Calculated properties

Formula; Symmetry; Case; Method; Remark; Result; experiment
Hf2CoIn(001); C2/m; -; r2SCAN meta-GGA; on the Hf side of (001), O next to Hf, H to Co and Hf; adsorption energy ΔE_ads of H2O dissociated into neighboring fragments, calculated with r2SCAN -3.58 eV; -
CaGa2As2; R-3m; -; G0W0@r²SCAN (with r²SCAN's spin-orbit coupling added); -; "minimum vertical band gap from one-shot GW with spin-orbit coupling 0.56 eV; computed G₀W₀+SOC gap difference Eg(direct) − Eg(fundamental) 0.02 eV"; -
Sc2AlTe; Cmcm; neutral vacancy on the aluminum sublattice (V(Al)); r2SCAN meta-GGA; -; M_tot(with vacancy) − M_tot(pristine) 1.8 Bohr magnetons; -
Cu12PtO4(PO4)3; Cm; -; r2SCAN meta-GGA; the magnetic order is undecided; "maximum on-site magnetic moment 0.28 Bohr magnetons; magnetization 0.03 T; abs(P(EF)) 97 %"; -
CsGaTe2; I-42d; no spin; r2SCAN meta-GGA; -; computed band gap Eg 1.67 eV; -
Cs2Te (dicesium telluride); Pnma; -; r²SCAN+rVV10; -; mean atomic volume 48.6 Å³/atom; -
alpha-PbSnF4; P4/nmm; -; HSE06 hybrid DFT; -; "computed smallest direct gap 4.38 eV; computed band gap with SOC 4.13 eV"; PbSnF4 (fluorite, Fm-3m): band gap = 3.5 eV (quenched to room temperature)
Sr2MgAg2; C2/c; -; revTPSS; -; ΔEf -0.19 eV/atom; -
CaCd2Sb2; P-3m1; -; HSE06 with spin-orbit coupling; -; "Eg,dir − Eg (HSE06+SOC) 0.08 eV; decrease in the HSE06 bandgap on including SOC 0.25 eV"; -
SmHfF7; P2_1; -; G0W0@r²SCAN; 4f levels left out; "smallest direct energy gap from single-shot GW with r²SCAN orbitals and eigenvalues 11.57 eV; r2SCAN-based G0W0 direct–fundamental gap difference 0.03 eV"; -
CsGaS2-mC16(130); -; -; r²SCAN+rVV10; -; surface energy 0.27 J m-2; -
WMo; Cmmm; -; DFT (PBEsol); -; "G-modulus 142 GPa; Young's modulus 369 GPa"; -